Simulation summary

ωB97X-D3(BJ) predicts that the saddle point for the gas-phase BBr3 + AlCl3 → BBr2Cl + AlBrCl2 ligand-exchange reaction (step 2 of the 2-step path with 2S+1 = 1) has an interatomic distance R(B-Br) for the bond cleaved during the reaction of 2.67 Å, a MBO of the B–Br bond that breaks in the reaction of 0.30, an interatomic distance R(Al-Cl) for the bond cleaved during the reaction of 2.38 Å, a MBO of the Al–Cl bond that breaks in the reaction of 0.53, a B–Cl distance (bond formed in the reaction) of 1.85 Å and a Mayer bond order of the new B–Cl bond made by the reaction of 0.98.

ωB97X-D3(BJ) gives the gas-phase ligand exchange BBr3 + Si2H6 → BHBr2 + SiH3SiH2Br a reacting B-Br bond length in reactant 1 of 1.89 Å, a Mayer bond order (MBO) of the reactive B–Br bond in the first reactant of 1.38, a q(B) (Hirshfeld, reactant 1) of 0.09 e, a reacting Si-H bond distance in reactant 2 of 1.49 Å, a Mayer bond index for the Si-H bond that reacts in the second reactant of 0.95 and a Hirshfeld partial charge on Si at the reaction site of the second reactant of 0.2 e.

ωB97X-D3(BJ) predicts that gas-phase ligand exchange between BBr3 and SiH2Cl2 to form BBr2Cl and SiH2BrCl has a reacting B-Br bond length in reactant 1 of 1.89 Å, a Mayer bond order (MBO) of the reactive B–Br bond in the first reactant of 1.38, a q(B) (Hirshfeld, reactant 1) of 0.09 e, a reacting Si-Cl bond distance in reactant 2 of 2.04 Å, a Mayer bond index for the Si-Cl bond that reacts in the second reactant of 1.18 and a Hirshfeld partial charge on the Si atom of the second reactant of 0.35 e.

ωB97X-D3(BJ) gives an intermediate formed when WBr5 undergoes gas-phase ligand exchange with BH3 to yield WHBr4 and BH2Br (doublet, with both the old and the new bonds) a B–Br distance (bond formed in the reaction) of 2.07 Å and a Mayer bond order of the new B–Br bond made by the reaction of 0.81.

ωB97X-D3(BJ) gives the saddle point for the gas-phase SiBr4 + BH3 → SiHBr3 + BH2Br ligand-exchange reaction (S = 0 pathway) an incipient B–Br bond distance of 2.09 Å and a Mayer bond index for the forming B-Br bond of 0.78.

ωB97X-D3(BJ) gives the prereaction complex for gas-phase formation of BBr2OCH3 and HBr from BBr3 and CH3OH by protonolysis (spin multiplicity 1) an interatomic distance R(B-Br) for the bond cleaved during the reaction of 1.98 Å, a MBO of the B–Br bond that breaks in the reaction of 1.18, an interatomic distance R(H-O) for the bond cleaved during the reaction of 0.97 Å, a MBO of the H–O bond that breaks in the reaction of 0.90, a B–O distance (bond formed in the reaction) of 1.60 Å and a Mayer bond order of the new B–O bond made by the reaction of 0.74.

ωB97X-D3(BJ) gives the transition state of the gas-phase ligand exchange BBr3 + BH3 → BHBr2 + BH2Br (singlet path, step 2 of 2) a B–Br distance (bond formed in the reaction) of 1.94 Å and a Mayer bond order of the new B–Br bond made by the reaction of 1.16.

ωB97X-D3(BJ) predicts that gas-phase ligand exchange between BBr3 and SiH3N(CH3)2 to form BBr2N(CH3)2 and SiH3Br has a reacting B-Br bond length in reactant 1 of 1.89 Å, a Mayer bond order (MBO) of the reactive B–Br bond in the first reactant of 1.38, a q(B) (Hirshfeld, reactant 1) of 0.09 e, a reacting Si-N bond distance in reactant 2 of 1.72 Å, a Mayer bond index for the Si-N bond that reacts in the second reactant of 1.11 and a Hirshfeld partial charge on the Si atom of the second reactant of 0.34 e.